DFT results

We ran optB88-vdW//rev-vdW-DF2 on SiH2OC(CH3)(CHC(CH3)(O)) adsorbed on Co/Si-terminated CoSi(100) (remark: the same calculation in rev-vdW-DF2 missed its lab check) and found that its formation energy w.r.t. CH4(g) + H2O(g) + SiH4(g) + H2(g) is 2.07 eV.
We ran r²SCAN+rVV10//rev-vdW-DF2 on COH adsorbed on Al-terminated θ-CuAl2(001) (remark: the same calculation in rev-vdW-DF2 missed its lab check) and found that its formation energy referenced to gas-phase CH4, H2O and H2 is 2.27 eV.
We ran DFT-HSE06 on interstitial O in amorphous In-Ga-Zn oxide (In:Ga:Zn = 1:1:4) (at a site where it rests at charge 0 as a peroxide ion, with O bonded to Zn at 1.94 Å, Zn at 2.02 Å, Zn at 2.26 Å, and O bonded to In at 2.11 Å, In at 2.19 Å, Fermi level at the conduction band minimum, against ½O2) (remark: a learned potential made the glass; not checked against measurements, and a related check on crystals missed; one site in one model) and found that its formation energy of the defect in the 0 charge state is 0.68 eV and its formation energy of the defect in the -2 charge state is -0.86 eV.
When Al(C2H5)I/γ-TiAl(110) (Al-terminated) is calculated with r²SCAN+rVV10//rev-vdW-DF2 (remark: the same calculation in rev-vdW-DF2 missed its lab check; some starts fell apart, so it may be short-lived; the slab's lower magnetic state isn't used), the formation energy relative to Al(s), CH4(g), HI(g) and H2(g) is -1.04 eV.
When MoO2(CH3)I adsorbed on the Mo (111) facet is calculated with RPBE//rev-vdW-DF2 (remark: the same calculation in rev-vdW-DF2 missed its lab check), the formation energy (reference states: Mo(s), CH4(g), HI(g), H2O(g), H2(g)) is -3.25 eV.
We ran RPBE//rev-vdW-DF2 on CH2NHC adsorbed on Ni-terminated δ-Ni2Si(100) (axes b < a < c) (remark: the same calculation in rev-vdW-DF2 missed its lab check) and found that its formation energy referenced to gas-phase CH4, NH3 and H2 is 4.44 eV.
When cyclo[CCCHCHCH] adsorbed on Si/Ti-terminated C54-TiSi2(131) (axes a < b < c) is calculated with optB88-vdW//rev-vdW-DF2 (remark: the same calculation in rev-vdW-DF2 missed its lab check), the formation energy ΔEf with respect to gaseous CH4 and H2 is 4.48 eV.
When a single O2 molecule in an interstitial position in amorphous InGaZnO4 (site adjoining a void, optimized at q = 0 to O2 of spin multiplicity 3, one O with a 2.62 Å bond to In, the other with no M–O bond, εF at the CBM, chemical potential from O2 gas) is calculated with DFT-HSE06 (remark: a learned potential made the glass; not checked against measurements, and a related check on crystals missed; without dispersion; one site in one model), the formation energy of the defect in the 0 charge state is 0.78 eV and the formation energy of the defect in the -1 charge state is 0.14 eV.